Calculated properties

[r2SCAN] CoSiZr2 [Pmc2_1]: net magnetic moment μ = 0.00 μB/atom
[r2SCAN] InRh4Sn6 [I-42m]: shortest Rh–Sn distance = 2.59 Å, shortest Rh–In distance = 3.13 Å
[r2SCAN+U] CrF5Rb [Pmc2_1]: rate of change of the band gap with pressure = -22.2 meV/GPa, computed dE_g/d ln V = 0.47 eV, computed dE_g^dir/d ln V = 0.47 eV, volume dependence of the magnetic moment, ∂ln m/∂ln V = 0.01, bulk modulus B = 21.3 GPa
[r2SCAN] Ca3InPt2 [Immm]: hyperbolic window width = 0.00 eV, mean interband ε″ (800–2500 nm) = 22
[r2SCAN+U] RaCe2VO5 [Immm]: hole eff. mass (a direction) = 6.2 m0, hole effective mass along the c axis = 7.0 m0, m*h,b = 18 m0
[r2SCAN] Ta2Be17 [R-3m]: rigidity modulus = 168 GPa, modulus of elasticity in tension = 366 GPa, Poisson's ratio σ = 0.09, density ρ = 5.14 g/cm³, bulk modulus B = 148 GPa, universal anisotropy factor AU = 0.02 [expt.: Young's modulus = 310 GPa (266 K), density = 5.05 g/cm³ (X-ray density)]
[r2SCAN] Co3Ga9Lu2 [Cmcm]: E_form = -0.43 eV per atom
[r2SCAN] HfCoNiZn [F-43m]: volume-specific absorption cross-section σ_abs/V of a small sphere in H₂O (400–700 nm) = 17 μm²/μm³, volume-specific absorption cross-section σ_abs/V of a small sphere in H₂O (700–1350 nm) = 5.5 μm²/μm³
[HSE06] CaMgGe2S6 [C2/c]: computed energy band gap = 2.35 eV
[r2SCAN+rVV10] C14H14IN3O2 [P-1]: average Bader volume of C = 10.1 Å3, average Bader volume of H = 6.5 Å3, average Bader volume of O = 14.0 Å3, average Bader volume of N = 12.7 Å3, average Bader volume of I = 41.9 Å3
[r2SCAN] La2Mn3Cu9As7 [P-6]: ratio of bulk modulus to shear modulus = 2.18, longitudinal sound velocity = 4.67 km/s, speed of sound (transverse waves) = 2.49 km/s, average speed of sound = 2.78 km/s, θD = 327 K, κL,min = 0.84 W/m·K
[r2SCAN] NPtTi2Zr [P4/mmm]: atomization energy per atom with SOC = 6.26 eV per atom
[r2SCAN] Ba4PdAu2 [C2/m]: average Bader charge of Ba = 1.08 e, average Bader charge of Pd = -1.54 e, average Bader charge of Au = -1.39 e
[r2SCAN] Pd5SnGe [P4/mmm]: E_form = -0.52 eV per atom
[r2SCAN] CrLaN4Zr2 [Cmcm]: zz component of the La electric-field-gradient tensor in its principal axis system = -10.5 ×10²¹ V/m², asymmetry parameter η of the La EFG tensor = 0.42, magnitude of CQ(La) = 52.5 MHz, highest La NQR frequency = 11.1 MHz, zz component of the Cr electric-field-gradient tensor in its principal axis system = -2.11 ×10²¹ V/m², asymmetry parameter η of the Cr EFG tensor = 0.91
[r2SCAN shifted to the HSE06 gap] La3NS3 [Pnma]: refractive index at 589 nm for light polarized along a = 2.70, b-axis refractive index at 589 nm = 2.68, index of refraction along c at a wavelength of 589 nm = 2.68